Sr2ZrSnO6 (I4/m), under biaxial strain of +1.5% in the (001) plane; DFT-PBEsol; E_strain 4.900 meV/atom; average in-plane normal stress (+ tensile, − compressive) 4.065 GPa
WSiC2 (P3m1), +1.5% biaxial strain in the (0001) plane; PET-OMat-S (machine-learned potential); E_strain 7.122 meV/atom; average in-plane normal stress (+ tensile, − compressive) 5.883 GPa
double perovskite La2CrFeO6 (R-3), -3% uniaxial strain along [0001], other dimensions held; MACE-MPA-0 (machine-learned potential) (remark: not the ground state); E_strain 8.705 meV/atom; uniaxial stress (tension positive) -7.541 GPa
Hg5Se4Te (I-4m2), -2% uniaxial strain along [001]; Stillinger-Weber (force field); E_strain 1.290 meV/atom; uniaxial stress (tension positive) -0.699 GPa
BiSb3Se6, sheet, +0.75% biaxial strain in its plane; DFT-PBEsol; E_strain 0.826 meV/atom; average in-plane stress (tensile positive) 0.652 N/m
MoSiC2 (P63mc), +2% biaxial strain in the (0001) plane, other dimensions held; DFT-PBE; E_strain 14.11 meV/atom; average in-plane normal stress (+ tensile, − compressive) 9.305 GPa
Au3CuSn4 (P-3m1), uniaxial [1-100] strain of +2.4%; PET-MAD-S 1.6 (machine-learned potential); E_strain 1.852 meV/atom; uniaxial stress (tension positive) 1.140 GPa
W2Mo2Se7Te (Pm), -2% biaxial strain in the (001) plane; GFN1-xTB (tight binding); E_strain 8.250 meV/atom; average in-plane normal stress (+ tensile, − compressive) -3.539 GPa
ordered BaZr0.5Ti0.5O3 (P4mm), under biaxial strain of -3% in the (001) plane; rigid-ion Morse (force field) (remark: doubtful); E_strain 29.18 meV/atom; average in-plane normal stress (+ tensile, − compressive) -12.08 GPa
ordered CdSe0.25Te0.75 (Cm), under biaxial strain of -1.2% in the (100) plane; Stillinger-Weber (force field); E_strain 2.601 meV/atom; average in-plane normal stress (+ tensile, − compressive) -1.087 GPa
Ba2ZrSnO6 (Fm-3m), +1.5% strain along the [111] axis, no transverse cell relaxation; DFT-PBE; E_strain 2.514 meV/atom; uniaxial stress (tension positive) 3.755 GPa
ScAl2N3 (P3m1), -1% biaxial strain in the (0001) plane; DFT-PBE; E_strain 2.781 meV/atom; average in-plane normal stress (+ tensile, − compressive) -3.805 GPa
PbSnSeTe (P4/mmm), uniaxial [110] strain of +2%; PET-OMat-S (machine-learned potential); E_strain 3.656 meV/atom; uniaxial stress (tension positive) 1.769 GPa
Be3MgO4 (I-42m), under biaxial strain of -0.5% in the (100) plane; PBE+D3(BJ); E_strain 0.343 meV/atom; average in-plane normal stress (+ tensile, − compressive) -1.385 GPa
CoAl (C2/m), +2% biaxial strain in the (010) plane; PET-OMat-S (machine-learned potential); E_strain 7.352 meV/atom; average in-plane normal stress (+ tensile, − compressive) 4.656 GPa
ordered In0.5Ga0.5S, 2D slab, under an in-plane biaxial strain of -2%; DFT-PBEsol; E_strain 7.702 meV/atom; average in-plane stress (tensile positive) -2.050 N/m
Hf2Nb2CrN5 (I4/mmm), (001) biaxial strain, ε∥ = +2.4%, ε⊥ = 0; PET-OMat-S (machine-learned potential); E_strain 21.01 meV/atom; average in-plane normal stress (+ tensile, − compressive) 12.09 GPa
GaAl3As4 (Amm2), -1.2% biaxial strain in the (100) plane; DFT-PBEsol; E_strain 3.166 meV/atom; average in-plane normal stress (+ tensile, − compressive) -1.818 GPa
W3Mo (P2/m), -1.5% uniaxial strain along [100]; EAM (force field); E_strain 4.461 meV/atom; uniaxial stress (tension positive) -6.127 GPa
SrCuSb (P63/mmc), +2% uniaxial strain along [0001]; DFT-PBE; E_strain 1.786 meV/atom; uniaxial stress (tension positive) 1.069 GPa
ordered Cd0.2Mg0.8O (I-4m2), under biaxial strain of +1.6% in the (001) plane; PET-OMat-S (machine-learned potential); E_strain 1.938 meV/atom; average in-plane normal stress (+ tensile, − compressive) 1.341 GPa
WO3 (Cmcm), shear strain of +4.5% between the [001] and [100] directions; DFT-r2SCAN; E_strain 6.166 meV/atom; shear stress 3.124 GPa
PdSeS (Pca21), +0.8% biaxial strain in the (001) plane; rev-vdW-DF2 (remark: doubtful); E_strain -0.211 meV/atom
ordered Ga0.75Al0.25N (Pm), (001) biaxial strain, ε∥ = +2%, ε⊥ = 0; PET-OMat-S (machine-learned potential); E_strain 11.75 meV/atom; average in-plane normal stress (+ tensile, − compressive) 7.900 GPa